Computed values

When ScZr2N3 (P-3m1) is calculated with r²SCAN+SOC (remark: doubtful: it includes the strain energy of another functional's geometry), the formation energy is -2.05 eV/atom.
When TiCoNiZn (I-4m2) is calculated with r²SCAN, the formation energy is -0.33 eV/atom.
When BiSbSe3 (Pmn21, orthorhombic) is calculated with r²SCAN+D3(BJ), the formation energy is -0.35 eV/atom.
We ran HSE06 on Cu3In2GaSe6 (C2) (remark: doubtful: it includes the strain energy of another functional's geometry) and found that its formation energy is -0.61 eV/atom.
We ran r²SCAN-L on β-Mn-type Mo3Al2C (remark: doubtful: it includes the strain energy of another functional's geometry) and found that its formation energy is -0.22 eV/atom.
When Ag2Ge4As3P3 (P1, triclinic) is calculated with PBEsol, the formation energy is 0.04 eV/atom.
When LaIr2GeSi (I4mm) is calculated with vdW-DF3-opt2 (remark: doubtful: it includes the strain energy of another functional's geometry), the formation energy is -0.90 eV/atom.
We ran HSE06 on KScRu2O6 (Imm2, orthorhombic) (remark: doubtful: it includes the strain energy of another functional's geometry) and found that its formation energy is -1.63 eV/atom.